Simulation summary

| compound | symmetry | system | theory | remark | result | measured |
|---|---|---|---|---|---|---|
| CuAl$_6$ intermetallic | C2/m | at 15 gigapascals | DFT-PBEsol | - | density of states within about 0.2 eV of the Fermi level 0.308 states/eV per atom | - |
| rock-salt HgS | Fm-3m | - | DFT-PBEsol | - | density of states within about 0.2 eV of the Fermi level 0.472 states/eV per atom; mean Fermi velocity 5.787 10⁵ m/s; energy relative to the R3m structure 120.4 meV/atom | - |
| VAgZn$_6$ intermetallic | P4/mmm | - | DFT (r2SCAN) | - | density of states within about 0.2 eV of the Fermi level 0.395 states/eV per atom | - |
| Co5Al | P4/mmm | on the lattice of Pt5Al | HISS | - | density of states within about 0.2 eV of the Fermi level 0.147 states/eV per atom; spin polarisation near the Fermi level 81.23 %; largest spin moment on one atom 2.406 μB | - |
| Lu$_5$SbBi$_4$ | I4/m | in the Y$_5$SbBi$_4$ lattice | DFT (r2SCAN) | - | density of states within about 0.2 eV of the Fermi level 0.107 states/eV per atom | - |
| Tl$_2$PBi | I$\bar{4}$2d | +3% shear, axes [001] and [110] | DFT-PBEsol | - | density of states within about 0.2 eV of the Fermi level 0.142 states/eV per atom; energy relative to the unstrained cell 1.886 meV/atom; shear stress 0.575 GPa | - |
| TiPt$_8$ intermetallic | I4/mmm | -3% [110] uniaxial strain, lateral dimensions fixed | DFT-PBEsol | - | density of states within about 0.2 eV of the Fermi level 0.874 states/eV per atom; energy relative to the unstrained cell 16.90 meV/atom; uniaxial stress, positive in tension -12.46 GPa | - |
| UCuAs2 | P4/nmm | - | LDA+SOC | - | density of states within about 0.2 eV of the Fermi level 1.624 states/eV per atom; largest spin moment on one atom 1.383 μB; largest orbital moment on one atom, in size 2.116 μB | - |
| neodymium gallium antimonide (NdGa$_2$Sb) | P4/mmm | - | DFT (r2SCAN) | - | density of states within about 0.2 eV of the Fermi level 0.969 states/eV per atom; spin polarisation near the Fermi level 55.12 %; largest spin moment on one atom 2.834 μB | - |
| L12 TiPt$_3$ | - | +1% [001] uniaxial strain, lateral dimensions fixed | optB88-vdW | doubtful | density of states within about 0.2 eV of the Fermi level 0.547 states/eV per atom; mean Fermi velocity 2.178 10⁵ m/s | - |
| Pd$_2$AuCoSn$_4$ intermetallic | P$\bar{3}$m1 | - | LAK | - | density of states within about 0.2 eV of the Fermi level 0.533 states/eV per atom | - |
| vanadium gold arsenide (VAu$_5$As) | P4/mmm | in the VPd$_5$As lattice | HSE12 | doubtful: the cell isn't fully relaxed | density of states within about 0.2 eV of the Fermi level 0.371 states/eV per atom; spin polarisation near the Fermi level 22.16 %; largest spin moment on one atom 2.797 μB | - |
| rutile niobium dioxide | P4$_2$/mnm | - | HISS | - | density of states within about 0.2 eV of the Fermi level 0.161 states/eV per atom; shear modulus (Hill average) 123.5 GPa; Young's modulus (Hill average) 323.6 GPa; energy relative to the I41/a structure 95.24 meV/atom; Poisson's ratio (Hill average) 0.310; longitudinal speed of sound in a polycrystal 8.654 km/s | NbO2 (tetragonal, I41/a): shear modulus 97.7 GPa (298 K, Hill average from single-crystal constants, ultrasonic pulse), Poisson's ratio 0.318 (298 K, Hill average from single-crystal constants, ultrasonic pulse), longitudinal speed of sound 7.877 km/s (298 K, Hill average from single-crystal constants, ultrasonic pulse) |
| Ti$_3$MoAl$_2$ intermetallic | P$\bar{3}$m1 | -0.75% [0001] uniaxial strain | r²SCAN+rVV10 | doubtful: the average over energy may be far from the value at the Fermi level itself, and can even change the other way | density of states within about 0.2 eV of the Fermi level 0.395 states/eV per atom | - |
| Pd$_3$Co$_2$AgIn$_2$ intermetallic | R3m | - | DFT (r2SCAN) | doubtful | density of states within about 0.2 eV of the Fermi level 0.499 states/eV per atom; spin polarisation near the Fermi level -32.25 % | - |
| A15 Cr$_3$Rh | Pm$\bar{3}$n | biaxial ε$_∥$ = +1%, (001) plane | DFT (LDA) | - | density of states within about 0.2 eV of the Fermi level 1.669 states/eV per atom | - |
| CuO | R3m | - | vdW-DF-cx | - | density of states within about 0.2 eV of the Fermi level 1.154 states/eV per atom | - |
| manganese palladium nitride (MnPdN$_2$) | I$\bar{4}$2d | - | WC | doubtful: the cell's symmetry or starting geometry may have kept it from a lower structure | density of states within about 0.2 eV of the Fermi level 0.792 states/eV per atom | - |
| Ni$_3$CuIn$_2$ intermetallic | P3m1 | - | DFT-PBEsol | - | density of states within about 0.2 eV of the Fermi level 0.943 states/eV per atom | - |
| W2RuPd2Si4 | P3m1 | - | r²SCAN+rVV10 | - | density of states within about 0.2 eV of the Fermi level 0.368 states/eV per atom | - |
| YZnIn intermetallic | C2/m | - | hybrid DFT (HSE06) | - | density of states within about 0.2 eV of the Fermi level 0.523 states/eV per atom | - |
| strontium nickel palladium germanide (SrNiPdGe) | P$\bar{6}$m2 | - | DFT (r2SCAN) | - | density of states within about 0.2 eV of the Fermi level 0.540 states/eV per atom | - |
| titanium aluminum carbide (Ti$_5$Al$_2$C$_3$) | R$\bar{3}$m | -1% [11$\bar{2}$0] uniaxial strain | hybrid DFT (HSE06) | - | density of states within about 0.2 eV of the Fermi level 0.226 states/eV per atom; energy relative to the unstrained cell 1.492 meV/atom; uniaxial stress, positive in tension -3.652 GPa | - |
| Cd4GeSTe4 | I4mm | - | DFT-PBEsol | - | density of states within about 0.2 eV of the Fermi level 0.292 states/eV per atom | - |
| strontium lutetium iron oxide (SrLuFe$_2$O$_5$) | P4/mmm | - | r²SCAN+rVV10 | - | density of states within about 0.2 eV of the Fermi level 0.236 states/eV per atom; spin polarisation near the Fermi level -61.07 %; largest spin moment on one atom 3.612 μB | - |
| diniobium carbide | P$\bar{3}$m1 | +1.2% shear, axes [1$\bar{1}$00] and [11$\bar{2}$0] | hybrid DFT (HSE06) | - | density of states within about 0.2 eV of the Fermi level 0.232 states/eV per atom; mean Fermi velocity 3.784 10⁵ m/s; energy relative to the unstrained cell 0.722 meV/atom; shear stress 1.556 GPa | - |
| MgSc$_4$Al$_5$ intermetallic | P4/mmm | +3% biaxial (001) strain at constant perpendicular cell length | DFT (r2SCAN) | - | density of states within about 0.2 eV of the Fermi level 0.546 states/eV per atom; energy relative to the unstrained cell 16.68 meV/atom; mean in-plane stress, positive in tension 4.390 GPa | - |
| lanthanum tin selenide (La$_4$SnSe$_3$) | I4/mmm | - | r²SCAN-L | - | density of states within about 0.2 eV of the Fermi level 0.460 states/eV per atom | - |
| Cu$_3$Ag$_2$Sn intermetallic | Amm2 | - | r²SCAN-L | - | density of states within about 0.2 eV of the Fermi level 0.301 states/eV per atom | - |
| Pd$_5$Pt intermetallic | P$\bar{6}$2m | - | HSE12s | - | density of states within about 0.2 eV of the Fermi level 1.406 states/eV per atom | - |
| A15 Mo3Al | Pm-3n | +2.25% biaxial strain in the (111) plane | DFT-PBEsol | doubtful: the average over energy may be far from the value at the Fermi level itself, and can even change the other way | density of states within about 0.2 eV of the Fermi level 0.463 states/eV per atom | - |
| Ta$_2$W$_6$NbCo intermetallic | Amm2 | - | DFT (r2SCAN) | - | density of states within about 0.2 eV of the Fermi level 0.494 states/eV per atom; spin polarisation near the Fermi level 10.47 %; largest spin moment on one atom 1.799 μB | - |